{"compound": "m-HfO2", "system": "N_i-H_i, net spin 0 μB at charge +2 and 1 μB at charge +1, in a metastable form at charge +2", "method": "r²SCAN", "remark": "one charge is never the lowest (negative U); this method missed its lab check", "(+/2+) thermodynamic transition level above the valence band edge [eV]": 0.96, "(+/2+) thermodynamic transition level below the conduction band edge [eV]": 3.63}
{"compound": "hexagonal GaN", "system": "N_i-B_Ga, in its lowest form at each charge", "method": "r²SCAN", "remark": "not checked against measurements", "(0/+) thermodynamic transition level above the valence band edge [eV]": 0.95, "pressure coefficient of ε(+1/0) − EV [meV/GPa]": -9, "pressure derivative of the (+1/0) level depth below the conduction-band minimum [meV/GPa]": 44}
{"compound": "β-Si3N4", "space_group": "P63/m", "system": "Hg on Si's site, net spin 1 μB at charge -3 and 0 μB at charge -4", "method": "HSE06", "remark": "it has rearranged away from the named sites; one charge is never the lowest (negative U); an unsure charge correction", "(4-/3-) thermodynamic transition level above the valence band edge [eV]": 4.84, "(4-/3-) thermodynamic transition level below the conduction band edge [eV]": 0.92}
{"compound": "MgO", "space_group": "Fm-3m", "system": "Na on Mg's site next to a vacancy of Mg, in its lowest form at each charge", "method": "DD-r²SCAN", "remark": "not checked against measurements", "(0/+) thermodynamic transition level above the valence band edge [eV]": 1.39, "pressure coefficient of ε(+1/0) − EV [meV/GPa]": -6, "pressure derivative of the (+1/0) level depth below the conduction-band minimum [meV/GPa]": 71}
{"compound": "H-for-S substitution in a freestanding 2H-phase WS2 monolayer", "method": "HSE06", "remark": "such values missed their lab check", "(0/+) thermodynamic transition level above the valence band edge [eV]": 0.71, "(0/+) thermodynamic transition level below the conduction band edge [eV]": 1.65, "(+1/0) charge transition level relative to the vacuum level [eV]": -5.40, "(-/0) thermodynamic transition level above the valence band edge [eV]": 1.84, "(-/0) thermodynamic transition level below the conduction band edge [eV]": 0.52, "(0/-1) charge transition level relative to the vacuum level [eV]": -4.27}
{"compound": "adjacent Se vacancies in the same plane of free-standing monolayer 1T-HfSe2", "method": "dielectric-dependent range-separated hybrid r²SCAN", "remark": "a shallow level, mostly set by the cell's size; depends on the cell's size; such values missed their lab check", "(0/+) thermodynamic transition level above the valence band edge [eV]": 1.50, "(0/+) thermodynamic transition level below the conduction band edge [eV]": 0.56, "(+1/0) charge transition level relative to the vacuum level [eV]": -5.00}
{"compound": "Al7ScN8", "space_group": "Cm, no. 8", "system": "Hf_Sc center, an ordered alloy", "method": "r²SCAN with HSE06 band edges + a polaron self-interaction correction", "remark": "spin-orbit coupling matters here, and is left out; less sure for a partly filled d or f shell; the host's gap may be too narrow; this method missed its lab check", "(0/+) thermodynamic transition level above the valence band edge [eV]": 4.80, "(0/+) thermodynamic transition level below the conduction band edge [eV]": 0.54}
{"compound": "4H-SiC", "system": "Re_Si center, on the quasi-cubic site of Si, net spin 1 μB at charge +2 and 2 μB at charge +1", "method": "HISS", "remark": "this method missed its lab check", "(+/2+) thermodynamic transition level above the valence band edge [eV]": 0.26, "(+/2+) thermodynamic transition level below the conduction band edge [eV]": 3.42}
{"compound": "an extra Li atom in hydrogenated amorphous silicon carbonitride (SiCN:H) with 39% H", "system": "mean over cells' lowest sites", "method": "r²SCAN", "remark": "not checked against measurements; the glass is a bond-switching model; charge or spin leaves the guest in some cells", "(0/+) thermodynamic transition level above the valence band edge [eV]": 2.74}
{"compound": "CuAu-ordered AlGaAs2", "space_group": "P-4m2, no. 115", "system": "Hf_Al center, an ordered alloy", "method": "r²SCAN with HSE06 band edges", "remark": "spin-orbit coupling matters here, and is left out; less sure for a partly filled d or f shell; this method missed its lab check", "(0/+) thermodynamic transition level above the valence band edge [eV]": 1.44, "(0/+) thermodynamic transition level below the conduction band edge [eV]": 0.40}
{"compound": "FeSi-type RuSi", "space_group": "P213", "system": "interstitial Cu", "method": "r²SCAN with HSE06 band edges", "remark": "an unsure finite-size correction; a lower state may be missing; spin-orbit coupling matters here, and is left out; less sure for a partly filled d or f shell; this method missed its lab check", "(0/+) thermodynamic transition level above the valence band edge [eV]": 0.49, "(0/+) thermodynamic transition level below the conduction band edge [eV]": 0.25}
{"compound": "substitutional Pb on the B site (Pb_B) in freestanding monolayer h-BN", "method": "HSE06", "remark": "such values missed their lab check", "(-/0) thermodynamic transition level above the valence band edge [eV]": 2.06, "(0/-1) charge transition level relative to the vacuum level [eV]": -4.51}